Calculated properties

Formula; Symmetry; Case; Method; Remark; Result
monoclinic HoNbO4; No. 15; mobile holes (h⁺); r2SCAN with spin–orbit coupling; -; "thermoelectric power at 300 K and a carrier density of 1e+18 cm⁻³ 626 μV K⁻¹; thermoelectric power at 300 K and a carrier density of 1e+19 cm⁻³ 428 μV K⁻¹; thermoelectric power at 300 K and a carrier density of 1e+20 cm⁻³ 238 μV K⁻¹; thermoelectric power at 300 K and a carrier density of 1e+21 cm⁻³ 102 μV K⁻¹"
InP; -; mobile holes (h⁺); HSE06 with spin–orbit coupling; -; "thermoelectric power at 300 K and a carrier density of 1e+18 cm⁻³ 498 μV K⁻¹; thermoelectric power at 300 K and a carrier density of 1e+19 cm⁻³ 304 μV K⁻¹; thermoelectric power at 300 K and a carrier density of 1e+20 cm⁻³ 142 μV K⁻¹; thermoelectric power at 300 K and a carrier density of 1e+21 cm⁻³ 44 μV K⁻¹"
HP-KB3O5; No. 15; mobile holes (h⁺); HSE06 with spin–orbit coupling; The holes are so heavy that they may hop rather than move in bands, which the calculation assumes; "thermoelectric power at 300 K and a carrier density of 1e+18 cm⁻³ 700 μV K⁻¹; thermoelectric power at 300 K and a carrier density of 1e+19 cm⁻³ 501 μV K⁻¹; thermoelectric power at 300 K and a carrier density of 1e+20 cm⁻³ 305 μV K⁻¹; thermoelectric power at 300 K and a carrier density of 1e+21 cm⁻³ 120 μV K⁻¹"
trigonal KCaBe2(BO3)2F; No. 163; negative charge carriers (e⁻); HSE06 with spin–orbit coupling; -; "thermoelectric power at 300 K and a carrier density of 1e+18 cm⁻³ -420 μV K⁻¹; thermoelectric power at 300 K and a carrier density of 1e+19 cm⁻³ -228 μV K⁻¹; thermoelectric power at 300 K and a carrier density of 1e+20 cm⁻³ -77 μV K⁻¹"
tetragonal ordered HgSn0.5Si0.5P2; No. 82; negative charge carriers (e⁻); HSE06 with spin–orbit coupling; -; "thermoelectric power at 300 K and a carrier density of 1e+18 cm⁻³ -190 μV K⁻¹; thermoelectric power at 300 K and a carrier density of 1e+19 cm⁻³ -62 μV K⁻¹; thermoelectric power at 300 K and a carrier density of 1e+20 cm⁻³ -47 μV K⁻¹"
hexagonal Y2AgAuO4; No. 187; mobile holes (h⁺); r2SCAN with spin–orbit coupling; -; "thermoelectric power at 300 K and a carrier density of 1e+18 cm⁻³ 725 μV K⁻¹; thermoelectric power at 300 K and a carrier density of 1e+19 cm⁻³ 527 μV K⁻¹; thermoelectric power at 300 K and a carrier density of 1e+20 cm⁻³ 329 μV K⁻¹; thermoelectric power at 300 K and a carrier density of 1e+21 cm⁻³ 132 μV K⁻¹"
orthorhombic Sr2CeO4; No. 55; mobile holes (h⁺); HSE06 with spin–orbit coupling; -; "thermoelectric power at 300 K and a carrier density of 1e+18 cm⁻³ 642 μV K⁻¹; thermoelectric power at 300 K and a carrier density of 1e+19 cm⁻³ 445 μV K⁻¹; thermoelectric power at 300 K and a carrier density of 1e+20 cm⁻³ 256 μV K⁻¹; thermoelectric power at 300 K and a carrier density of 1e+21 cm⁻³ 119 μV K⁻¹"
cubic HfOSe; No. 198; mobile holes (h⁺); r2SCAN with spin–orbit coupling; -; "thermoelectric power at 300 K and a carrier density of 1e+18 cm⁻³ 525 μV K⁻¹; thermoelectric power at 300 K and a carrier density of 1e+19 cm⁻³ 329 μV K⁻¹; thermoelectric power at 300 K and a carrier density of 1e+20 cm⁻³ 148 μV K⁻¹; thermoelectric power at 300 K and a carrier density of 1e+21 cm⁻³ 41 μV K⁻¹"